Calculated properties

| Compound | System | Method | Remark | Increase in Gibbs energy at 25 °C across the pair of points setting the barrier in ωB97M-V [kJ mol⁻¹] |
|---|---|---|---|---|
| reaction Si(OH)<sub>3</sub>-OTi(OH)<sub>3</sub> + OH⁻ (aqueous Si–O cleavage, Ti silicate cluster model) | 3 additional explicit water molecules, 1 M etchant, associative mechanism | B3LYP-D4/C-PCM | this method missed its lab check; the metal has fewer neighbors than in many solids, so may react far more easily than its film; the metal may hold too few waters; forms with a further bridge, which can be much lower, were left out | 88.8 |
| Ga–O bond scission in Ga(OH)<sub>2</sub>(H<sub>2</sub>O)–OIn(OH)<sub>2</sub>(H<sub>2</sub>O) (cluster model of In-, Ga-, Zn- or Sn-based oxides like IGZO or ITO) by HF in water | with 3 extra explicit water molecules and 1 M etchant, route where the new group first attaches to the metal | B3LYP-D4/C-PCM | this method missed its lab check; the metal has fewer neighbors than in many solids, so may react far more easily than its film; the metal may hold too few waters; ωB97M-V's barriers on metals are below measured ones; forms with a further bridge, which can be much lower, were left out | 33.2 |